{"formula": "ZrSi2", "sg": "C2/c", "case": "Co substituting for Si (Co_Si) (next to 2 Si and 6 Zr), 1 in 20", "xc": "DFT-PBEsol", "N(E) within ~0.4 eV of EF [states/eV per atom]": 0.366, "spin polarization P close to the Fermi level [%]": -7.96, "total magnetic moment per cell [μ_B]": 0.468, "largest on-site spin moment [μ_B]": 0.415}
{"formula": "Zr2O", "sg": "P-3m1", "case": "neutral O vacancy (V_O), 27-atom cell", "xc": "DFT-r2SCAN", "N(E) within ~0.4 eV of EF [states/eV per atom]": 0.403}
{"formula": "V3CuAg", "sg": "Fmm2", "xc": "DFT-PBEsol", "remark": "doubtful: it relaxed to a cell whose proportions differ from the given one's by over 8%", "N(E) within ~0.4 eV of EF [states/eV per atom]": 0.817, "energy relative to the composition-weighted average of V3Cu2 and V3Ag2 in their I4/mmm forms [meV/atom]": 15.30}
{"formula": "Y3MoC3", "sg": "Cmcm", "case": "neutral Y-on-Mo antisite (Y_Mo), 28-atom cell", "xc": "r²SCAN+rVV10", "N(E) within ~0.4 eV of EF [states/eV per atom]": 0.347}
{"formula": "SrCu2Al3", "sg": "Cmcm", "case": "neutral Al vacancy (V_Al) (7-fold site), 24-atom cell", "xc": "r²SCAN+SOC", "N(E) within ~0.4 eV of EF [states/eV per atom]": 0.301}
{"formula": "Y8GeP3Te4", "sg": "R-3m", "case": "I substituting for Te (I_Te) (site 1 of 2), 1 in 8", "xc": "r²SCAN+rVV10", "N(E) within ~0.4 eV of EF [states/eV per atom]": 0.333}
{"formula": "La2Ir4AsP3", "sg": "P-4m2", "case": "Ge substituting for As (Ge_As), 1 in 4", "xc": "r²SCAN+SOC", "N(E) within ~0.4 eV of EF [states/eV per atom]": 0.446}
{"formula": "In4Cu4Bi3Sb", "sg": "P-43m", "xc": "DFT-r2SCAN", "remark": "doubtful", "N(E) within ~0.4 eV of EF [states/eV per atom]": 0.489}
{"formula": "Pb2HfRuO6", "sg": "I4/m", "case": "neutral Pb vacancy, 30-atom cell", "xc": "DFT-PBEsol", "N(E) within ~0.4 eV of EF [states/eV per atom]": 0.301, "spin polarization P close to the Fermi level [%]": -3.97, "total magnetic moment per cell [μ_B]": 7.762, "largest on-site spin moment [μ_B]": 1.425}
{"formula": "Hf2TaS5Te", "sg": "P3m1", "xc": "HSE12s", "N(E) within ~0.4 eV of EF [states/eV per atom]": 0.278}
{"formula": "BaPd2PSb", "sg": "I4/mmm", "xc": "DFT-r2SCAN", "N(E) within ~0.4 eV of EF [states/eV per atom]": 0.402}
{"formula": "CaRuO3", "sg": "Cmcm", "case": "Pt substituting for Ru, 1 in 6", "xc": "DFT-PBEsol", "N(E) within ~0.4 eV of EF [states/eV per atom]": 0.618}